Simulation summary

formula  case  method  remark  EB(Hf 4f7/2) − EB(substrate Hf 4f7/2) [eV]
HfO2(001) (monoclinic, fluorinated, bridging F: 7.6 nm⁻²)  surface Hf atom (bonded to 4 O and 2 F, and to N of the adsorbate; 1.0 Å below the adsorbate-free surface's top heavy atom) beside intact adsorbed N2H4, coverage 0.95 per nm²  PBEsol ΔSCF on r2SCAN+rVV10 geometries  its lab check passed, but had no case like this; one of several forms of this termination; the surface is metastable, as it has a lower form; less sure for a transition metal in a compound  0.12